formula & space group & system & method & surface formation energy [J/m²] \\
\hline
BaO$_4$W & P2$_1$/m, no. 11 & (001) surface, 21.8 Å film & hybrid DFT (HSE06) & 0.37 \\